ScTaO₄ (scandium tantalate) (Cmc2₁, no. 36) / DFT-PBEsol (remark: doubtful) / directionally averaged hole effective mass (harmonic mean): 1.436 mₑ
MgZnGe2O6 (R3) / DFT-r2SCAN (remark: doubtful) / directionally averaged hole effective mass (harmonic mean): 2.221 mₑ
LaZn₂SbO₆ (R-3, no. 148) / DFT-PBEsol / directionally averaged hole effective mass (harmonic mean): 1.565 mₑ
Ti₂HfSr₃O₉ (P4/mmm, no. 123) / DFT-PBEsol / directionally averaged hole effective mass (harmonic mean): 1.402 mₑ
AlNbO₄ (aluminum niobate) (Pbcn, no. 60), (001)-plane biaxial strain: +1.2% / DFT-r2SCAN / directionally averaged hole effective mass (harmonic mean): 1.490 mₑ / strain energy per atom: 3.779 meV atom⁻¹ / avg. in-plane stress (+ = tension): 4.951 GPa
Sn₃S₂Se₄ (R3, no. 146) / LDA (VWN) / directionally averaged hole effective mass (harmonic mean): 0.604 mₑ
YSc3GaN5 (Cm) / DFT-PBEsol / directionally averaged hole effective mass (harmonic mean): 0.504 mₑ
MgNa2SnSe4 (C2/m) / DFT-PBE / directionally averaged hole effective mass (harmonic mean): 0.716 mₑ
AlGa₄InN₆ (Cm, no. 8), (010)-plane biaxial strain: -2% / DFT-PBEsol / directionally averaged hole effective mass (harmonic mean): 0.578 mₑ / strain energy per atom: 10.81 meV atom⁻¹ / avg. in-plane stress (+ = tension): -7.206 GPa
K₂WO₄ (potassium tungstate) (C2/m, no. 12), external pressure of 12 GPa / DFT-PBE / directionally averaged hole effective mass (harmonic mean): 3.716 mₑ
pyrophanite (MnTiO3) (R-3) / DFT-r2SCAN (remark: not the ground state; doubtful) / directionally averaged hole effective mass (harmonic mean): 2.330 mₑ
CdMgSSe (P3m1), +0.5% uniaxial strain along [1-100] / DFT-r2SCAN / directionally averaged hole effective mass (harmonic mean): 0.496 mₑ
SnGeS₄ (P-3m1, no. 164) / rev-vdW-DF2 / directionally averaged hole effective mass (harmonic mean): 0.916 mₑ
PbSnO₃ (lead metastannate) (Amm2, no. 38) / GLLB-SC / directionally averaged hole effective mass (harmonic mean): 1.068 mₑ
In₂Zn₂CdO₆ (R3m, no. 160), (11-20)-plane biaxial strain: +0.8% / DFT-PBE / directionally averaged hole effective mass (harmonic mean): 0.943 mₑ
HfTiO4 (C2/m), -1.5% uniaxial strain along [010] / DFT-PBE (remark: doubtful) / directionally averaged hole effective mass (harmonic mean): 2.931 mₑ
Mg2Cl3Br (P-6m2) / PBEsol+D3(BJ) (remark: doubtful) / directionally averaged hole effective mass (harmonic mean): 2.900 mₑ
Nb₂TaK₃O₉ (Cm, no. 8), (001)-plane biaxial strain: +1% / DFT-PBEsol (remark: doubtful) / directionally averaged hole effective mass (harmonic mean): 1.494 mₑ
alpha-GeSe (Pnma) / rev-vdW-DF2 / directionally averaged hole effective mass (harmonic mean): 0.322 mₑ
Pb2HfZrO6 (P4mm), +2% biaxial strain in the (100) plane, other dimensions held / DFT-PBE (remark: doubtful) / directionally averaged hole effective mass (harmonic mean): 0.658 mₑ
BiAl₂As (P-4m2, no. 115) / DFT-r2SCAN / directionally averaged hole effective mass (harmonic mean): 0.129 mₑ
BiSeI (bismuth selenoiodide) (Pnma, no. 62) / r²SCAN+D3(BJ) (remark: doubtful) / directionally averaged hole effective mass (harmonic mean): 0.758 mₑ
In₂BAl₃N₆ (Cm, no. 8) / DFT (LDA) / directionally averaged hole effective mass (harmonic mean): 0.682 mₑ
GeSiO4 (F-43m) / DFT-PBE (remark: doubtful) / directionally averaged hole effective mass (harmonic mean): 1.742 mₑ